compound; space group; system; functional; remark; result
iridium (Ir); Fm-3m, No. 225; in shear on (001) along [110], other stresses relaxed; DFT-r2SCAN; past the first instability in r2SCAN; "strain normal to the shear plane at 10.5% shear strain 1.6 %; strain normal to the shear plane at 14% shear strain 2.7 %; strain normal to the shear plane at 17.5% shear strain 4.2 %; strain normal to the shear plane at 21% shear strain 6.0 %"
SiC; P63mc; 4H polytype, in biaxial tension in (0001), equal strains in the plane, free along its normal; DFT-r2SCAN; -; "strain along the plane normal under 0.8% biaxial strain -0.1 %; strain along the plane normal under 2% biaxial strain -0.3 %; strain along the plane normal under 4% biaxial strain -0.6 %; strain along the plane normal under 6% biaxial strain -0.9 %; strain along the plane normal under 8% biaxial strain -1.1 %; strain along the plane normal under 10% biaxial strain -1.3 %"
ceric oxide (CeO2); Fm-3m, No. 225; fluorite-type structure, in shear on (111) along [11-2], other stresses relaxed; DFT-r2SCAN; -; "strain normal to the shear plane at 1.4% shear strain 0.0 %; strain normal to the shear plane at 3.5% shear strain 0.1 %; strain normal to the shear plane at 7% shear strain 0.6 %; strain normal to the shear plane at 10.5% shear strain 1.2 %; strain normal to the shear plane at 14% shear strain 2.0 %; strain normal to the shear plane at 17.5% shear strain 2.8 %"
NiAl; Pm-3m; in biaxial tension in (100), equal strains in the plane, free along its normal; DFT-r2SCAN; past the first instability in r2SCAN; "strain along the plane normal under 8% biaxial strain -7.1 %; strain along the plane normal under 10% biaxial strain -7.9 %; strain along the plane normal under 12% biaxial strain -8.7 %; strain along the plane normal under 14% biaxial strain -9.2 %; strain along the plane normal under 16% biaxial strain -9.7 %; strain along the plane normal under 18% biaxial strain -10.1 %"